{"formula": "interface of fcc Ir(111) with overlying FeB-type TiSi(010)", "case": "stacking from bottom to top, 15:3 coincidence cell, strain ≤ 1.3%, close-packed rows rotated by 8° from one crystal to the next", "xc": "DFT (PBEsol)", "remark": "the same calculation in r2SCAN missed its lab check; an idealized interface", "W_ad of the Ir/TiSi interface with Ir below [J/m²]": 4.82}
{"formula": "α-cristobalite SiO2(101) slab bearing 4.9 single silanols (≡Si-OH) per square nanometer of surface", "case": "band of the C-H stretch of CH bonded to two C and Ir (mixed with the antisymmetric C-H stretch of CH2 bonded to two C; 5 modes per cell) at the reacting site after the step O-H* + Ir(EtCp)(cod) → O-Ir(cod)* + EtCpH (cod = 1,5-cyclooctadiene), 1.6 nm² per periodic cell", "xc": "rev-vdW-DF2", "remark": "not checked against measurements; the product may have lower forms", "IR band intensity per simulation cell (electric field along the surface normal) [km/mol]": 15}
{"formula": "atomic Al adsorbed on Al/Ru-terminated RuAl(110)", "xc": "r²SCAN+rVV10//rev-vdW-DF2", "remark": "the same calculation in rev-vdW-DF2 missed its lab check; the slab's lower magnetic state isn't used", "E_f vs. bulk Al [eV]": -0.86}
{"formula": "argutite (germanium dioxide)", "case": "substitutional N on the O site (NO), overall spin moment 1 μB when the defect charge is +4, 0 μB when it is +3, metastable arrangement when it is +3", "xc": "HISS + one-dimensional multiphonon theory with HSE06 coupling", "remark": "it has rearranged away from the named sites; the same atoms are lower as another defect; one charge is never the lowest (negative U); the repulsion is overstated; such values missed their lab check badly, and real capture can be far faster", "direct multiphonon hole capture cross-section at room temperature, charge state +3 [cm²]": 3.7e-22}
{"formula": "Bi on Pd's site in amorphous Pd80Si20", "case": "mean over sites", "xc": "PBEsol on r²SCAN geometries", "remark": "not checked against measurements; a learned potential made the glass; sites were chosen for an easy hop of the host's atom", "migration energy for exchange with a neighbouring Pd vacancy [eV]": 0.18}
{"formula": "gaseous In(NCO)2", "case": "name: bis(isocyanato)indium", "xc": "G0W0@ωB97X-D3(BJ)//ωB97X-D3(BJ)", "remark": "not checked against measurements", "vertical ionization energy from occupied level 7 (counted from the HOMO, degenerate levels as one) [eV]": 16.0, "vertical ionization energy from occupied level 8 (counted from the HOMO, degenerate levels as one) [eV]": 16.9, "vertical ionization energy from occupied level 9 (counted from the HOMO, degenerate levels as one) [eV]": 17.4, "vertical ionization energy from occupied level 10 (counted from the HOMO, degenerate levels as one) [eV]": 17.8, "vertical ionization energy from occupied level 11 (counted from the HOMO, degenerate levels as one) [eV]": 25.9, "vertical ionization energy from occupied level 12 (counted from the HOMO, degenerate levels as one) [eV]": 28.5}
{"formula": "c-boron nitride", "case": "Zn in an interstitial position (Zn_i), neutral charge state, defect density 1×10²⁰ cm⁻³", "xc": "r²SCAN + T-matrix and Boltzmann transport", "remark": "this method missed its lab check", "lattice thermal conductivity at room temperature with defect scattering from force-constant changes only (defect mass neglected) [W/(m K)]": 250}
{"formula": "free-standing (011) slab of monoclinic (P21/c) Hf0.5Zr0.5O2 with 8 cation layers", "case": "Hf and Zr planes interleaved one by one, top and bottom faces each gaining 1 O as peroxide per 38 Å² cell", "xc": "r²SCAN+rVV10", "remark": "not checked against measurements", "relaxation of the metal-layer spacing d_1,2 compared with the bulk crystal (first layer on the side with the higher vacuum energy level) [%]": -12.9, "relaxation of the metal-layer spacing d_2,3 compared with the bulk crystal (first layer on the side with the higher vacuum energy level) [%]": 3.9, "relaxation of the metal-layer spacing d_3,4 compared with the bulk crystal (first layer on the side with the higher vacuum energy level) [%]": -1.5, "relaxation of the metal-layer spacing d_4,5 compared with the bulk crystal (first layer on the side with the higher vacuum energy level) [%]": 0.7, "relaxation of the metal-layer spacing d_5,6 compared with the bulk crystal (first layer on the side with the higher vacuum energy level) [%]": -1.3, "relaxation of the metal-layer spacing d_6,7 compared with the bulk crystal (first layer on the side with the higher vacuum energy level) [%]": 2.8}
{"formula": "splitting of surface-bound SiHCl3 into adsorbed SiHCl2 and one chlorine adatom on the silicon-terminated (111) face of C54-structure TiSi2 precovered with 8.8 extra silicon atoms per square nanometer", "case": "slab cell with a surface area of 1.36 nm²", "xc": "r²SCAN+rVV10//rev-vdW-DF2", "remark": "the same calculation in rev-vdW-DF2 missed its lab check on clean surfaces' barriers; it binds differently on the clean surface", "transition-state destabilisation relative to the clean surface, both energies referenced to the gas (positive = less stable) [eV]": 0.18}
{"formula": "4H-silicon carbide", "case": "substitutional Sc on the Si site complexed with substitutional vanadium on the Si site, 4H polytype, charge +1, spin 1/2, on the quasi-cubic site of Si and the quasi-cubic site of Si, about C1 symmetry, nucleus: C with 4 Si at 1.88 to 1.90 Å, 2.81 Å from the atom with the most spin, the higher in isotropic coupling's size of 2 such", "xc": "PBEsol on HSE06 geometries", "¹³C isotropic hyperfine parameter a_iso [MHz]": 8.35, "¹³C anisotropic hyperfine parameter b (A∥ = a + 2b) [MHz]": 7.34, "N↑ − N↓ in the atom's Voronoi cell [electrons]": 0.068}
{"formula": "chlorinated α-Al2O3(0001), with 5.1 terminal Cl and 5.1 bridging OH per nm²", "case": "C atom (in C9H24HfN3; bonded to 2 H, N and C; one of 3 alike) of the adsorbed product of the step O-H* + Hf(NEtMe)4 → O-Hf(NEtMe)3* + HNEtMe, surface concentration Γ = 0.73 nm⁻²", "xc": "PBEsol ΔSCF on r²SCAN+rVV10 geometries", "remark": "not checked against measurements; the product may have lower forms", "carbon 1s core-electron binding energy shift (ΔCEBE) from C bonded to 2 H, N and C in gaseous tetrakis(ethylmethylamino)hafnium [eV]": 1.38}
{"formula": "vapor-phase conversion of YCl3 and CH3 into YCl2 and CH3Cl by an abstraction mechanism", "xc": "ωB97M-V//ωB97X-D3(BJ)", "remark": "this method missed its lab check on activation energies; the saddle lies below the separated products", "enthalpy of the doublet transition state relative to the separated reactants at 298 K [kJ/mol]": 136.2}